According to HSE, a neutral Hf vacancy (site 1 of 2) in Hf4Ta2Al3C3 (C2/c) (supercell of 24 atoms) has a density of states within about 0.4 eV of the Fermi energy of 0.329 states/eV per atom.
According to r²SCAN, a Zn-for-Co substitution (site 1 of 7) in FeCo7Pd4 (P3m1) (Zn doping level: 3.57%) has a density of states within about 0.4 eV of the Fermi energy of 0.750 states/eV per atom, a spin polarization P close to the Fermi level of -59.99 %, a total spin moment m_s of the cell of 66.18 Bohr magnetons and a largest on-site spin moment of 2.902 Bohr magnetons.
According to GGA-PBEsol, a Mg-for-In substitution in Zr6CoIn2 (P-62m) (Mg doping level: 16.7%) has a density of states within about 0.4 eV of the Fermi energy of 1.131 states/eV per atom.
According to SG4, Mg substituting for Mo (12-fold site) in Mo3B2 (P4/mbm) (1 in 18) has a density of states within about 0.4 eV of the Fermi energy of 0.485 states/eV per atom.
According to r²SCAN, MnFe3Ni (R3m) has a density of states within about 0.4 eV of the Fermi energy of 0.759 states/eV per atom, a spin polarization P close to the Fermi level of -57.97 % and a largest on-site spin moment of 3.502 Bohr magnetons.
According to r²SCAN, TaRu3Si2 (P4/mmm) (remark: doubtful: the average over energy may be far from the value at the Fermi level itself, and can even change the other way) has a density of states within about 0.4 eV of the Fermi energy of 0.503 states/eV per atom.
At the BEEF-vdW level, WP2 (C2/m) shows a density of states within about 0.4 eV of the Fermi energy of 0.327 states/eV per atom.
At the rev-vdW-DF2 level, a neutral Au-on-Mg antisite in MgAu3Cu (C2/c) (30-atom cell) shows a density of states within about 0.4 eV of the Fermi energy of 0.293 states/eV per atom.
At the GGA-PBEsol level, ThCr2Si2-type BaRu2As2 shows a density of states within about 0.4 eV of the Fermi energy of 0.405 states/eV per atom.
At the DFT-LDA level, InGaNAs (Pmm2) shows a density of states within about 0.4 eV of the Fermi energy of 0.189 states/eV per atom.
According to TM, Fe7Ir (P4/mmm) has a density of states within about 0.4 eV of the Fermi energy of 0.782 states/eV per atom, a spin polarization P close to the Fermi level of 22.15 % and a largest on-site spin moment of 2.547 Bohr magnetons.
At the GGA-PBEsol level, a neutral C vacancy (next to 2 Nb, 2 Ta and 2 Ti) in Ti2TaNbC4 (Pmmm) (32-atom cell) shows a density of states within about 0.4 eV of the Fermi energy of 0.289 states/eV per atom.